Simulation summary

Tl(0001) bonded to WC-terminated W2C(110) / r²SCAN+rVV10 / interfacial cleavage energy: 1.67 J/m2 / work of adhesion (limited to the metal's work of cohesion): 0.938 J/m2 / wetting angle θ: 0 degrees / metal–substrate distance: 1.98 Å
Au(110)/Sr2Si(010), lattice match 2 / r²SCAN+rVV10 (remark: this method failed a lab check: work of separation) / work of separation (WoS): 2.53 J/m2